Simulation summary

AlBr2Cl in P21/c
functional: r2SCAN+D4
net magnetic moment: 0.00 μB/atom

Nb5AuBeGe in Fmmm
functional: r²SCAN
net magnetic moment: 0.00 μB/atom

rhombohedral LaCo2 in R3m, rhombohedral
functional: r²SCAN
net magnetic moment: 0.00 μB/atom

Pb2Th5O12 in C2/m
functional: r²SCAN
net magnetic moment: 0.00 μB/atom